r²SCAN predicts that CsMg4As3 (space group P4/mmm) has a formation enthalpy of -0.83 eV atom⁻¹. r²SCAN predicts that LiTaTeO6 (space group No. 163) has a formation enthalpy of -2.00 eV atom⁻¹. r²SCAN gives Tl7Sc9O24 (space group No. 2) a formation enthalpy of -2.47 eV atom⁻¹. r²SCAN predicts that BiInSn6Te8 (space group No. 131) has a formation enthalpy of -0.25 eV atom⁻¹. r²SCAN predicts that CsLa5Ge2Te4 (space group No. 164) has a formation enthalpy of -1.52 eV atom⁻¹. r²SCAN predicts that Sc2Ti4GeO13 (space group No. 8) has a formation enthalpy of -3.21 eV atom⁻¹. r²SCAN gives NbIrSi (space group No. 216) a formation enthalpy of -0.84 eV atom⁻¹. r²SCAN predicts that CaAlBO4 (space group Pnma) has a formation enthalpy of -3.11 eV atom⁻¹. r²SCAN gives HfTi2N3 (space group No. 63) a formation enthalpy of -1.90 eV atom⁻¹. r²SCAN gives In19As14Te7 (space group No. 157) a formation enthalpy of -0.37 eV atom⁻¹. r²SCAN gives CrCo2Pt4 (space group No. 12) a formation enthalpy of -0.22 eV atom⁻¹. r²SCAN predicts that Pd3AsS5 (space group P212121) has a formation enthalpy of -0.32 eV atom⁻¹.